- rock-salt CsCl in Fm-3m, (001) surface, 13.8 Å film: PBE+D3 surface energy σ 0.22 J/m^2
- half-Heusler NbFeSb (1 1 0) surface, 4.2 Å thick: r²SCAN (remark: doubtful) conduction band minimum below the vacuum level 4.06 eV
- rhombohedral MgZnGe₂O₆ in R3, neutral Ge on the Zn site, 40-atom supercell: GGA-PBEsol mean outward NN displacement Δr around the defect 0.098 angstrom, maximum host-atom displacement 0.099 angstrom
- monoclinic InGaAlSb₂As in Pm: rSCAN (remark: doubtful: it includes the strain energy of another functional's geometry) formation energy from the elements -0.28 eV atom⁻¹
- orthorhombic MgW (1 0 0) surface in Cmmm, 6.7 Å thick: GGA-PBE density of states within about 0.2 eV of the Fermi energy 1.033 states/eV per atom
- α-LiBi, substitutional Zn on the Li site, dopant: Zn, 6.25%: vdW-DF-C09 (remark: doubtful: differences from other cells or methods may come from unequal k-meshes, smearings or other settings) density of states within about 0.4 eV of the Fermi energy 0.337 states/eV per atom
- hexagonal TaTiSe₄ in P-6m2: PBE+D3(BJ) lattice parameter a 3.435 angstrom, unit cell dimension c 12.12 angstrom
- MoSi2-type Ti₂Zn, neutral vacant Zn site, supercell of 27 atoms, under zinc-rich conditions: GGA-PBE defect formation energy 1.61 eV
- trigonal PtPdTe₂Se₂ in P3m1, neutral native Pd interstitial, 36-atom host supercell, chemical potentials taken from the elemental phases: vdW-DF2 (remark: doubtful: it includes the strain energy of another functional's geometry) defect formation energy 2.27 eV
- LiH2N in C2, neutral Li vacancy (4-fold site), 32-atom cell, from the pure elements: revPBE defect formation energy 3.41 eV
- rhombohedral MoAsF in R3m, isolated sheet, 2 layers thick: PBE+D3(BJ) mean nearest-neighbour distance 2.312 angstrom, thickness between the outermost atoms 9.255 angstrom, average spacing between neighboring layers 6.075 angstrom
- orthorhombic NiSi (0 0 1) surface in Pnma, 5.5 Å thick: GGA-PBE workfunction 4.26 eV [experiment: NiSi (Pnma): work function 4.82 eV]
- orthorhombic In₂Ga₄P₃Sb₃ in Pmm2, neutral Ga on the Sb site (site 2 of 2), 24-atom supercell: r²SCAN density of states within about 0.4 eV of the Fermi energy 0.161 states/eV per atom
- ZnCd3Se4 in I-42m, sheet, 1 layer: PBE+D3(BJ) hole effective mass (harmonic mean over directions) 0.675 m_0
- cubic RbAu (1 1 0) surface in Pm-3m, 11.9 Å thick: HSE06@PBE conduction band minimum below the vacuum level 2.56 eV
- SiGe7 in P-43m: GGA-PBEsol bulk elastic modulus 71 GPa
- Sb4S5Se in P1, Sn substituting for Sb (site 2 of 4), 1 in 12: PBE+D3(BJ) lattice parameter a 3.901 angstrom, unit cell dimension b 6.749 angstrom, unit cell dimension c 9.361 angstrom, mean distance between the dopant and its 6 nearest neighbours 2.792 angstrom, ΔV/V (per-atom volumes) -0.492 %
- trigonal ZrTi₂N₃ (10-10) surface in P-3m1, 8.0 Å thick: PW91 workfunction 3.55 eV
- YNbO4 in P2/c, (001) surface, 7.9 Å film: GGA-PBE IP 7.30 eV
- tetragonal Zr₂CO in P4/mmm, neutral native O interstitial, 32-atom host supercell, chemical potentials taken from the elemental phases: vdW-DF2 (remark: doubtful: it includes the strain energy of another functional's geometry) defect formation energy -1.25 eV
- trigonal CoPtNi in P3m1: GGA-PBEsol stiffness matrix element C13 138.5 GPa, stiffness matrix element C33 421.9 GPa, stiffness matrix element C44 93.93 GPa, largest atomic spin magnetic moment 1.819 μB, Poisson's ratio (Voigt–Reuss–Hill average) 0.298
- hexagonal TaMoSe₄ in P-6m2, neutral vacant Mo site, 24-atom simulation cell, -0.75% equibiaxial strain parallel to (0001): PBE+D3(BJ) mean outward NN displacement Δr around the defect -0.031 angstrom, maximum host-atom displacement 0.036 angstrom
- Pt₃SSe₅, substitutional N on the S site in a sheet, 1-in-4 replacement: GGA-PBEsol (remark: doubtful) conduction band minimum below the vacuum level 4.77 eV
- ZnS, (10-10) film, about 13 Å thick, with Se for the outermost S: GGA-PBE theoretical VBM–CBM gap 1.72 eV